DFT results

WC predicts that an orthorhombic Au4 Mg1 Ti1(010) slab (space group Cmmm, no. 65) (8.6 Å film) has a density of states within about 0.2 eV of the Fermi level of 0.886 states/eV per atom.
PBEsol gives an orthorhombic Mo1 Si2(001) slab (space group Pnma, no. 62) (12.5 Å film) a density of states within about 0.2 eV of the Fermi level of 0.215 states/eV per atom.
LDA gives the (11-20) surface of Y2SnN (space group R-3m) (5.2 Å film) a density of states within about 0.2 eV of the Fermi level of 0.954 states/eV per atom.
GAM gives an orthorhombic Ag1 Al1 Cu2(001) slab (space group Pmmn, no. 59) (14.0 Å film) a density of states within about 0.2 eV of the Fermi level of 0.283 states/eV per atom.
HISS predicts that the (110) surface of Co3Al2Si (space group P4/mmm) (7.9 Å film) has a density of states within about 0.2 eV of the Fermi level of 0.247 states/eV per atom, a spin polarisation near the Fermi level of 25.27 % and a largest spin moment on one atom of 1.763 μB.
PBEsol gives a monoclinic In2 Mg1(001) slab (space group C2/c, no. 15) (6.9 Å film) (remark: doubtful) a density of states within about 0.2 eV of the Fermi level of 0.625 states/eV per atom.
r²SCAN gives a tetragonal Ba1 Fe2 O6 Sr2(101) slab (space group I4/mmm, no. 139) (11.3 Å film) (remark: not the ground state) a density of states within about 0.2 eV of the Fermi level of 0.133 states/eV per atom, a spin polarisation near the Fermi level of -28.28 % and a largest spin moment on one atom of 3.787 μB.
r2SCAN+rVV10 predicts that a tetragonal La1 Ni1 Pd1 Sb2(100) slab (space group P4/nmm, no. 129) (9.1 Å film) has a density of states within about 0.2 eV of the Fermi level of 0.544 states/eV per atom.
MS-PBEl gives monoclinic Au2 Sn2 Sr1 (space group P2_1/m, no. 11) (remark: doubtful) a density of states within about 0.2 eV of the Fermi level of 0.424 states/eV per atom.
HSE06 gives a tetragonal Pd4 Sc5 Zn1(110) slab (space group P4/mmm, no. 123) (6.9 Å film) a density of states within about 0.2 eV of the Fermi level of 0.609 states/eV per atom.
r²SCAN gives a (101) film of PtIn2 (about 11 Å thick, with Cd for the outermost In) a density of states within about 0.2 eV of the Fermi level of 0.482 states/eV per atom.
HSE06 predicts that a (101)-oriented film of Au1 Bi2 Y1 (about 8 Å thick ({112} on the underlying tetragonal axes), with Sn for the outermost Bi) has a density of states within about 0.2 eV of the Fermi level of 0.558 states/eV per atom.